At the r2SCAN+rVV10 level, trigonal V2CSe2 (space group P-3m1) shows a plasma frequency ω_p of 1.88 eV, a r.m.s. Fermi speed of 3.02 ×10⁵ m/s, an electrical resistivity times electron MFP of 47.2 ×10⁻¹⁶ Ω m², a lowest plasma frequency ω_p of 0.58 eV, a largest principal value of ω_p of 2.27 eV and a product of bulk resistivity and mean free path (ρ_0λ) along the optimal axis of 32.7 ×10⁻¹⁶ Ω m².

According to DFT-r2SCAN, tetragonal ScZrTiAl (space group P4/nmm) has a plasma frequency ω_p of 2.23 eV, a r.m.s. Fermi speed of 2.31 ×10⁵ m/s, an electrical resistivity times electron MFP of 25.0 ×10⁻¹⁶ Ω m², a lowest plasma frequency ω_p of 2.13 eV, a largest principal value of ω_p of 2.42 eV and a product of bulk resistivity and mean free path (ρ_0λ) along the optimal axis of 20.4 ×10⁻¹⁶ Ω m².

At the DFT-r2SCAN level, rhombohedral Y4MgRu2Cu (space group R-3m) shows a plasma frequency ω_p of 4.29 eV, a r.m.s. Fermi speed of 4.63 ×10⁵ m/s, an electrical resistivity times electron MFP of 13.1 ×10⁻¹⁶ Ω m², a lowest plasma frequency ω_p of 4.17 eV, a largest principal value of ω_p of 4.35 eV and a product of bulk resistivity and mean free path (ρ_0λ) along the optimal axis of 12.6 ×10⁻¹⁶ Ω m².

According to DFT-r2SCAN, trigonal Ti6Nb2Mo (space group P-3m1) has a plasma frequency ω_p of 3.64 eV, a r.m.s. Fermi speed of 2.64 ×10⁵ m/s, an electrical resistivity times electron MFP of 10.7 ×10⁻¹⁶ Ω m², a lowest plasma frequency ω_p of 3.57 eV, a largest principal value of ω_p of 3.79 eV and a product of bulk resistivity and mean free path (ρ_0λ) along the optimal axis of 10.5 ×10⁻¹⁶ Ω m².

At the DFT-r2SCAN level, tetragonal IrAgZn2 (space group P4/mmm) shows a plasma frequency ω_p of 6.60 eV, a r.m.s. Fermi speed of 9.71 ×10⁵ m/s, an electrical resistivity times electron MFP of 11.2 ×10⁻¹⁶ Ω m², a lowest plasma frequency ω_p of 4.89 eV, a largest principal value of ω_p of 7.31 eV and a product of bulk resistivity and mean free path (ρ_0λ) along the optimal axis of 9.23 ×10⁻¹⁶ Ω m².

According to DFT-r2SCAN, rhombohedral CaSc2Co9 (space group R-3m) has a plasma frequency ω_p of 3.24 eV, a r.m.s. Fermi speed of 2.55 ×10⁵ m/s, an electrical resistivity times electron MFP of 16.3 ×10⁻¹⁶ Ω m², a lowest plasma frequency ω_p of 3.17 eV, a largest principal value of ω_p of 3.28 eV and a product of bulk resistivity and mean free path (ρ_0λ) along the optimal axis of 15.7 ×10⁻¹⁶ Ω m².

According to DFT-r2SCAN, tetragonal La5Mg4Ga (space group P4/mmm) has a plasma frequency ω_p of 2.38 eV, a r.m.s. Fermi speed of 2.92 ×10⁵ m/s, an electrical resistivity times electron MFP of 28.5 ×10⁻¹⁶ Ω m², a lowest plasma frequency ω_p of 1.43 eV, a largest principal value of ω_p of 2.73 eV and a product of bulk resistivity and mean free path (ρ_0λ) along the optimal axis of 22.1 ×10⁻¹⁶ Ω m².

At the DFT-r2SCAN level, Sr4Ni (space group Pm-3m) shows a plasma frequency ω_p of 2.97 eV, a r.m.s. Fermi speed of 4.47 ×10⁵ m/s and an electrical resistivity times electron MFP of 26.8 ×10⁻¹⁶ Ω m².

At the DFT-r2SCAN level, orthorhombic Mg6AgIn5 (space group Cmmm) shows a plasma frequency ω_p of 7.85 eV, a r.m.s. Fermi speed of 12.2 ×10⁵ m/s, an electrical resistivity times electron MFP of 10.3 ×10⁻¹⁶ Ω m², a lowest plasma frequency ω_p of 7.60 eV, a largest principal value of ω_p of 8.26 eV and a product of bulk resistivity and mean free path (ρ_0λ) along the optimal axis of 9.51 ×10⁻¹⁶ Ω m².

According to DFT-r2SCAN, CrNiPt6 (space group P4/mmm) has a plasma frequency ω_p of 5.64 eV, a r.m.s. Fermi speed of 3.62 ×10⁵ m/s, an electrical resistivity times electron MFP of 6.05 ×10⁻¹⁶ Ω m², a lowest plasma frequency ω_p of 5.56 eV, a largest principal value of ω_p of 5.68 eV and a product of bulk resistivity and mean free path (ρ_0λ) along the optimal axis of 6.00 ×10⁻¹⁶ Ω m².

At the DFT-r2SCAN level, monoclinic Ti6VGa5 (space group P2/m) shows a plasma frequency ω_p of 1.71 eV, a r.m.s. Fermi speed of 1.86 ×10⁵ m/s, an electrical resistivity times electron MFP of 34.6 ×10⁻¹⁶ Ω m², a lowest plasma frequency ω_p of 1.19 eV, a largest principal value of ω_p of 2.06 eV and a product of bulk resistivity and mean free path (ρ_0λ) along the optimal axis of 25.0 ×10⁻¹⁶ Ω m².

At the DFT-r2SCAN level, Ba3Pt3Ga (space group C2/m) shows a plasma frequency ω_p of 2.25 eV, a r.m.s. Fermi speed of 3.71 ×10⁵ m/s, an electrical resistivity times electron MFP of 38.8 ×10⁻¹⁶ Ω m², a lowest plasma frequency ω_p of 1.63 eV, a largest principal value of ω_p of 2.56 eV and a product of bulk resistivity and mean free path (ρ_0λ) along the optimal axis of 31.3 ×10⁻¹⁶ Ω m².

At the DFT-r2SCAN level, monoclinic Y2PtGeSi (space group C2/m) shows a plasma frequency ω_p of 2.83 eV, a r.m.s. Fermi speed of 3.33 ×10⁵ m/s, an electrical resistivity times electron MFP of 23.9 ×10⁻¹⁶ Ω m², a lowest plasma frequency ω_p of 2.37 eV, a largest principal value of ω_p of 3.05 eV and a product of bulk resistivity and mean free path (ρ_0λ) along the optimal axis of 19.5 ×10⁻¹⁶ Ω m².

According to DFT-r2SCAN, hexagonal Hf3Zr3MnSb2 (space group P-62m) has a plasma frequency ω_p of 2.08 eV, a r.m.s. Fermi speed of 2.90 ×10⁵ m/s, an electrical resistivity times electron MFP of 34.9 ×10⁻¹⁶ Ω m², a lowest plasma frequency ω_p of 0.95 eV, a largest principal value of ω_p of 3.34 eV and a product of bulk resistivity and mean free path (ρ_0λ) along the optimal axis of 13.7 ×10⁻¹⁶ Ω m².

According to DFT-r2SCAN, triclinic Ti3Ni7 (space group P-1) has a plasma frequency ω_p of 1.99 eV, a r.m.s. Fermi speed of 1.60 ×10⁵ m/s, an electrical resistivity times electron MFP of 21.3 ×10⁻¹⁶ Ω m², a lowest plasma frequency ω_p of 1.82 eV, a largest principal value of ω_p of 2.20 eV and a product of bulk resistivity and mean free path (ρ_0λ) along the optimal axis of 17.5 ×10⁻¹⁶ Ω m².

At the DFT-r2SCAN level, Ba6Ga5 (space group Immm) shows a plasma frequency ω_p of 1.59 eV, a r.m.s. Fermi speed of 3.09 ×10⁵ m/s, an electrical resistivity times electron MFP of 68.0 ×10⁻¹⁶ Ω m², a lowest plasma frequency ω_p of 1.15 eV, a largest principal value of ω_p of 1.90 eV and a product of bulk resistivity and mean free path (ρ_0λ) along the optimal axis of 48.1 ×10⁻¹⁶ Ω m².

At the DFT-r2SCAN level, hexagonal Ca2Cu3Si (space group P63/mmc) shows a plasma frequency ω_p of 3.67 eV, a r.m.s. Fermi speed of 4.59 ×10⁵ m/s, an electrical resistivity times electron MFP of 18.4 ×10⁻¹⁶ Ω m², a lowest plasma frequency ω_p of 3.63 eV, a largest principal value of ω_p of 3.77 eV and a product of bulk resistivity and mean free path (ρ_0λ) along the optimal axis of 15.6 ×10⁻¹⁶ Ω m².

According to DFT-r2SCAN, monoclinic Hf3Ti4Sn2 (space group C2/m) has a plasma frequency ω_p of 1.54 eV, a r.m.s. Fermi speed of 1.80 ×10⁵ m/s, an electrical resistivity times electron MFP of 40.4 ×10⁻¹⁶ Ω m², a lowest plasma frequency ω_p of 1.14 eV, a largest principal value of ω_p of 1.76 eV and a product of bulk resistivity and mean free path (ρ_0λ) along the optimal axis of 32.0 ×10⁻¹⁶ Ω m².

At the DFT-r2SCAN level, rhombohedral La4ZnGa2 (space group R-3m) shows a plasma frequency ω_p of 2.48 eV, a r.m.s. Fermi speed of 2.74 ×10⁵ m/s, an electrical resistivity times electron MFP of 23.3 ×10⁻¹⁶ Ω m², a lowest plasma frequency ω_p of 2.47 eV, a largest principal value of ω_p of 2.50 eV and a product of bulk resistivity and mean free path (ρ_0λ) along the optimal axis of 23.1 ×10⁻¹⁶ Ω m².

At the DFT-r2SCAN level, orthorhombic Mg2ZnAl (space group Amm2) shows a plasma frequency ω_p of 7.50 eV, a r.m.s. Fermi speed of 10.9 ×10⁵ m/s, an electrical resistivity times electron MFP of 10.2 ×10⁻¹⁶ Ω m², a lowest plasma frequency ω_p of 6.45 eV, a largest principal value of ω_p of 8.74 eV and a product of bulk resistivity and mean free path (ρ_0λ) along the optimal axis of 8.01 ×10⁻¹⁶ Ω m².

At the DFT-r2SCAN level, tetragonal Ca3LaSi8 (space group P-4m2) shows a plasma frequency ω_p of 3.52 eV, a r.m.s. Fermi speed of 5.97 ×10⁵ m/s, an electrical resistivity times electron MFP of 26.4 ×10⁻¹⁶ Ω m², a lowest plasma frequency ω_p of 2.00 eV, a largest principal value of ω_p of 4.07 eV and a product of bulk resistivity and mean free path (ρ_0λ) along the optimal axis of 20.8 ×10⁻¹⁶ Ω m².

At the DFT-r2SCAN level, monoclinic Na2Tl3OsO6 (space group C2/m) shows a plasma frequency ω_p of 1.37 eV, a r.m.s. Fermi speed of 2.40 ×10⁵ m/s, an electrical resistivity times electron MFP of 68.1 ×10⁻¹⁶ Ω m², a lowest plasma frequency ω_p of 0.88 eV, a largest principal value of ω_p of 1.97 eV and a product of bulk resistivity and mean free path (ρ_0λ) along the optimal axis of 35.2 ×10⁻¹⁶ Ω m².

At the DFT-r2SCAN level, rhombohedral DyNi12B6 (space group R-3m) shows a plasma frequency ω_p of 3.33 eV, a r.m.s. Fermi speed of 3.02 ×10⁵ m/s, an electrical resistivity times electron MFP of 13.9 ×10⁻¹⁶ Ω m², a lowest plasma frequency ω_p of 3.21 eV, a largest principal value of ω_p of 3.58 eV and a product of bulk resistivity and mean free path (ρ_0λ) along the optimal axis of 12.3 ×10⁻¹⁶ Ω m².

According to DFT-r2SCAN, NbMoCo (space group Fddd) has a plasma frequency ω_p of 2.73 eV, a r.m.s. Fermi speed of 1.92 ×10⁵ m/s, an electrical resistivity times electron MFP of 14.0 ×10⁻¹⁶ Ω m², a lowest plasma frequency ω_p of 2.14 eV, a largest principal value of ω_p of 3.18 eV and a product of bulk resistivity and mean free path (ρ_0λ) along the optimal axis of 10.9 ×10⁻¹⁶ Ω m².

According to DFT-r2SCAN, tetragonal Sr5Pt2Ag (space group I4/mcm) has a plasma frequency ω_p of 2.40 eV, a r.m.s. Fermi speed of 3.31 ×10⁵ m/s, an electrical resistivity times electron MFP of 30.5 ×10⁻¹⁶ Ω m², a lowest plasma frequency ω_p of 2.19 eV, a largest principal value of ω_p of 2.78 eV and a product of bulk resistivity and mean free path (ρ_0λ) along the optimal axis of 22.9 ×10⁻¹⁶ Ω m².

According to DFT-r2SCAN, monoclinic Ca4RuZn (space group C2/c) has a plasma frequency ω_p of 2.59 eV, a r.m.s. Fermi speed of 3.27 ×10⁵ m/s, an electrical resistivity times electron MFP of 25.5 ×10⁻¹⁶ Ω m², a lowest plasma frequency ω_p of 2.40 eV, a largest principal value of ω_p of 2.90 eV and a product of bulk resistivity and mean free path (ρ_0λ) along the optimal axis of 20.6 ×10⁻¹⁶ Ω m².

According to DFT-r2SCAN, orthorhombic LaRhPt4 (space group Cmmm) has a plasma frequency ω_p of 4.32 eV, a r.m.s. Fermi speed of 4.92 ×10⁵ m/s, an electrical resistivity times electron MFP of 13.8 ×10⁻¹⁶ Ω m², a lowest plasma frequency ω_p of 3.77 eV, a largest principal value of ω_p of 5.08 eV and a product of bulk resistivity and mean free path (ρ_0λ) along the optimal axis of 9.90 ×10⁻¹⁶ Ω m².

At the DFT-r2SCAN level, tetragonal BiHfSnO6 (space group P42nm) shows a plasma frequency ω_p of 2.35 eV, a r.m.s. Fermi speed of 3.78 ×10⁵ m/s, an electrical resistivity times electron MFP of 33.9 ×10⁻¹⁶ Ω m², a lowest plasma frequency ω_p of 0.52 eV, a largest principal value of ω_p of 2.85 eV and a product of bulk resistivity and mean free path (ρ_0λ) along the optimal axis of 23.0 ×10⁻¹⁶ Ω m².

At the DFT-r2SCAN level, orthorhombic YSc2RhGa3Ge2 (space group Amm2) shows a plasma frequency ω_p of 2.74 eV, a r.m.s. Fermi speed of 4.54 ×10⁵ m/s, an electrical resistivity times electron MFP of 30.8 ×10⁻¹⁶ Ω m², a lowest plasma frequency ω_p of 2.52 eV, a largest principal value of ω_p of 2.98 eV and a product of bulk resistivity and mean free path (ρ_0λ) along the optimal axis of 23.3 ×10⁻¹⁶ Ω m².

At the r2SCAN+rVV10 level, monoclinic SrCa2PuTe4 (space group P2/m) shows a plasma frequency ω_p of 1.40 eV, a r.m.s. Fermi speed of 3.23 ×10⁵ m/s, an electrical resistivity times electron MFP of 93.1 ×10⁻¹⁶ Ω m², a lowest plasma frequency ω_p of 1.31 eV, a largest principal value of ω_p of 1.48 eV and a product of bulk resistivity and mean free path (ρ_0λ) along the optimal axis of 82.4 ×10⁻¹⁶ Ω m².

According to DFT-r2SCAN, orthorhombic Sc5Sn2Ge2 (space group Cmce) has a plasma frequency ω_p of 2.44 eV, a r.m.s. Fermi speed of 3.77 ×10⁵ m/s, an electrical resistivity times electron MFP of 32.3 ×10⁻¹⁶ Ω m², a lowest plasma frequency ω_p of 1.74 eV, a largest principal value of ω_p of 3.05 eV and a product of bulk resistivity and mean free path (ρ_0λ) along the optimal axis of 21.7 ×10⁻¹⁶ Ω m².

At the DFT-r2SCAN level, orthorhombic RhPd2PtGe2 (space group Pmc21) shows a plasma frequency ω_p of 3.03 eV, a r.m.s. Fermi speed of 4.74 ×10⁵ m/s, an electrical resistivity times electron MFP of 26.8 ×10⁻¹⁶ Ω m², a lowest plasma frequency ω_p of 2.09 eV, a largest principal value of ω_p of 3.71 eV and a product of bulk resistivity and mean free path (ρ_0λ) along the optimal axis of 18.6 ×10⁻¹⁶ Ω m².